Compound & Symmetry & Theory & Remark & ΔH$_f$ [eV/atom] \\
\hline
Ce$_2$SO$_3$ & Pn-3m & DFT-r2SCAN & - & -2.90 \\
PuOsB$_4$ & Cmmm & r²SCAN-L & not the ground state; doubtful: it includes the strain energy of another functional's geometry & -0.53 \\